First-principles data

Ge9Sn (R3m), neutral Ge vacancy (site 4 of 9), 30-atom cell, Sn-rich by DFT (r2SCAN) (remark: doubtful: it includes the strain energy of another functional's geometry) => E_f 3.01 eV